Calculations on Al(C2H5)3 coadsorbed with a pre-existing acetylacetonate adlayer (2.4 acac per nm²) on an Al/Ni-terminated NiAl(110) slab (1.64 nm² cell, acac: acetylacetonate) with RPBE//rev-vdW-DF2 (remark: a rough estimate, and no saddle; the path's top lies elsewhere) yield an adlayer penetration energy, referenced to the gas-phase molecule of 3.90 eV.
With r2SCAN+rVV10, we obtain for the reaction NH2N(CH3)2(g) → NH2* + N(CH3)2* (dissociative adsorption; NH2 goes to the Sb atom and N(CH3)2 to the Ga atom) at two bonded surface atoms (bare Ga and bare Sb) on unpassivated clean GaSb(110) surface (1.58 nm² cell) a r(N-Sb), bond formed, in the product geometry of 2.24 Å and a r(N-Ga), bond formed, in the product geometry of 1.92 Å.
With rev-vdW-DF2, we obtain for the band of the symmetric Si-O stretch of O bonded to two Si (mixed with the motion of the slab's own bonds; one mode per cell) at the reacting site after the step O-H* + SiPh(OMe)3 → O-SiPh(OMe)2* + MeOH on α-cristobalite SiO2(101) with 4.9 single silanols per nm² (1.6 nm² cell) (remark: the product may have lower forms) an average bond length for the stretching mode of 1.626 Å.
Calculations on a near-interface V_As–F defect at Al2O3 on the cation-terminated In0.5Ga0.5As(001) surface (2.0 Å into the In0.5Ga0.5As from interface 1, the upper cation-terminated (001) face of In0.5Ga0.5As against Al2O3) with HSE (remark: one site in one model) yield a net spin magnetic moment in charge state -1 of 1 μB, a d_min of the F atom (bond to Ga, q = -1) of 1.871 Å, an intrinsic atomic orbital charge, F atom, q = -1 of -0.52 e and a max. Hirshfeld spin per atom (Ga, q = -1) of 0.30 μB.
Calculations on an N vacancy with added 2 H near the interface of Si3N4 on the polar faces of GaN (1.5 Å into the amorphous Si3N4 from interface 1, the Ga face, (0001), of GaN against Si3N4) with HISS (remark: one site in one model; a metastable level in HSE06; the glass itself may hold the carrier; the passivant doesn't stay bonded at the defect; the defect moves or rebonds away from this site; the same calculation in HSE06 missed its lab check) yield a +2/+1 CTL relative to the GaN VBM of 0.63 eV.
With HSE, we obtain for a substitutional Be impurity at the C site in 4H-silicon carbide (4H polytype, charge +1, spin 3/2, on the quasi-cubic site of C, about C3v symmetry, nucleus: Si with 3 C at 1.87 Å and 1 Be at 2.10 Å, 2.1 Å from the atom with the most spin, mean of 3 alike) (remark: this charge is never the stable one; the isotropic part lacks core polarization) a ²⁹Si principal hyperfine coupling constant (smallest in magnitude) of -17.7 MHz, a ²⁹Si hyperfine parameter A2 (principal values ordered by magnitude) of -17.8 MHz and a ²⁹Si principal hyperfine coupling constant of largest magnitude of -55.4 MHz.
Calculations on an O interstitial paired with a substitutional Zr impurity at the Hf site in hafnium oxide (Pca2_1, no. 29) (charge +1, spin 1/2, about C1 symmetry, nucleus: O with 2 Hf at 2.04 to 2.15 Å and 1 Zr at 2.18 Å, 2.44 Å from the atom with the most spin) with HSE (remark: this charge is never the stable one; the electron may be partly the host's own) yield a spin-up minus spin-down p occupation in the atom's PAW sphere of 0.037 electrons.
With HISS, we obtain for Si-site C complexed with F in the vicinity of the interface between SiO2 and basal-plane 4H-SiC (3.2 Å into the 4H-SiC from interface 1, the Si face, (0001), of 4H-SiC against SiO2) (remark: one site in one model; a metastable level in HSE06; includes a wider rearrangement of the stack; its depth differs with its charge; the same calculation in HSE06 missed its lab check) a defect level (+2/+1) above EV of 4H-SiC of 0.55 eV.